Calculated properties

We ran r2SCAN+rVV10 on monoclinic Zn₂Ba₃Sb₄ (No. 12) and found that its electric field gradient (EFG) V_zz at zinc nuclei is -1.35 ×10²¹ V/m², its η_Q(Zn) is 0.44, its Zn NQCC (absolute value) is 3.97 MHz and its highest NQR transition frequency for Zn is 1.15 MHz.
When orthorhombic Pt₆Fe₅V (No. 65) is calculated with r2SCAN meta-GGA, the mean atomic volume is 14.0 Å³/atom.